DFT results

- the aqueous cleavage of the Ge-O bond of Ge(OH)3-OH by HCl, 3 further explicit waters, etchant at 1 mol/L, its parts already together, associative path: ωB97M-V/SMD//B3LYP-D4 (remark: this method missed its lab check) electronic energy of the product complex relative to the isolated reactants -48.6 kJ/mol
- wet-etch reaction in which OH⁻(aq) breaks the Si-Si bond of silicon native oxide modeled as a SiH(OSiH3)(SiH3)-SiH3 cluster, 3 extra explicit H2O, [etchant] = 1 M, associative pathway: ωB97M-V/SMD//B3LYP-D4 (remark: this method missed its lab check) electronic energy of the product complex relative to the isolated reactants -171.9 kJ/mol
- acid hydrolysis of the P-O bond in PH(O)(OCH2CH3)-OCH2CH3 by aqueous H3O⁺, 3 extra explicit H2O, [etchant] = 1 M, associative pathway: ωB97M-V/SMD//B3LYP-D4 (remark: this method missed its lab check; a structure keeps a stray imaginary mode; probably too high, as the hydronium must stay beside the bond) electronic energy of the product complex relative to the isolated reactants -51.0 kJ/mol
- aqueous cleavage of the Ge-Ge bond of Ge(GeH3)(OH)2-GeH3 (a cluster model of germanium) by HF with HCl, 1 M pre-complexed etchant, +3 explicit H2O, associative route: ωB97M-V/SMD//B3LYP-D4 (remark: this method missed its lab check) electronic energy of the product complex relative to the isolated reactants -77.0 kJ/mol
- Ga–O bond breaking mediated by two HF in the Ga2O3 model compound Ga(OH)2(H2O)-OGa(OH)2(H2O) in water, pathway with the new ligand coordinating to the metal first, 3 additional explicit waters, preformed etchant complex at 1 mol/L: ωB97M-V/SMD//B3LYP-D4 (remark: this method missed its lab check; includes the metal's uptake of water; the metal may hold too few waters; forms with a further bridge, which can be much lower, were left out) electronic energy of the product complex relative to the isolated reactants -134.6 kJ/mol
- the aqueous cleavage of the Si-O bond of Si(OPO(OH)2)(OSiH3)2-OSiH3 (a cluster model of SiO2) by HF with H3O⁺, 3 further explicit waters, etchant at 1 mol/L, its parts already together, associative path: ωB97M-V/SMD//B3LYP-D4 (remark: this method missed its lab check) electronic energy of the product complex relative to the isolated reactants -71.8 kJ/mol
- aqueous-phase reaction of OH⁻ with GeH(OH)2-GeH3 (Ge cluster model) that breaks the Ge-Ge bond, 3 extra explicit H2O, [etchant] = 1 M, associative pathway: ωB97M-V/SMD//B3LYP-D4 (remark: this method missed its lab check) electronic energy of the product complex relative to the isolated reactants -61.6 kJ/mol
- H3PO4 attack on an In(OH)2(H2O)-NHIn(OH)2(H2O) cluster representing InN with In–N bond rupture in aqueous medium, explicit solvation by 3 further H2O, 1 mol dm⁻³ etchant, mechanism in which the metal first coordinates the new ligand: ωB97M-V/SMD//B3LYP-D4 (remark: this method missed its lab check; includes the metal's uptake of water; the metal may hold too few waters; forms with a further bridge, which can be much lower, were left out) electronic energy of the product complex relative to the isolated reactants -167.9 kJ/mol
- Ge–F bond-breaking reaction of Ge(OH)3-F with water in the aqueous phase, associative route in pure H₂O, 3 explicit waters in addition to the reactants: ωB97M-V/SMD//B3LYP-D4 (remark: this method missed its lab check) electronic energy of the product complex relative to the isolated reactants -32.3 kJ/mol
- silicon nitride wet-etch step in which aqueous H3O⁺ breaks the Si-N bond of the model cluster Si(OH)3-NH2 by acid hydrolysis, 6 extra explicit H2O, [etchant] = 1 M, associative pathway: ωB97M-V/SMD//B3LYP-D4 (remark: this method missed its lab check) electronic energy of the product complex relative to the isolated reactants -154.9 kJ/mol
- the aqueous cleavage of the Si-O bond of Si(CH2SiH3)(OH)2-OSiH3 (a cluster model of a low-k film or a silane's monolayer) by HF2⁻, 3 further explicit waters, etchant at 1 mol/L, associative path: ωB97M-V/SMD//B3LYP-D4 (remark: this method missed its lab check) electronic energy of the product complex relative to the isolated reactants -53.4 kJ/mol
- hydrolytic Ge–O scission in aqueous acid (H3O⁺) of the Ge(OH)2F-OSiH3 cluster representing the oxide of SiGe, 3 extra explicit H2O, [etchant] = 1 M, associative pathway: ωB97M-V/SMD//B3LYP-D4 (remark: this method missed its lab check; probably too high, as the hydronium must stay beside the bond) electronic energy of the product complex relative to the isolated reactants -27.7 kJ/mol